DFT results

Task: estimate the DFT (LDA) result for Hg2Cd6S7Se [P3m1] (remark: doubtful: the gap is so narrow that the bands may be crossed or inverted).
Answer: calculated minimum direct band gap 0.093 eV

Q: What does SevenNet-0 (machine-learned potential) give for CoAl8 [I4/mmm]?
A: The frequency of the lowest Γ-point optical mode (negative values denote imaginary frequencies) is 96.96 cm-1.

Task: estimate the AM05 result for trigonal BaSi2 (+1.6% [11-20] uniaxial strain).
Answer: density of states within about 0.2 eV of the Fermi energy 0.340 states/eV per atom and average band velocity magnitude at EF 5.690 10⁵ m/s

Q: What does SCAN+rVV10 give for Al5As3Se3 [Pmm2] (under 1 GPa) (remark: doubtful)?
A: The me* is 0.33 m₀.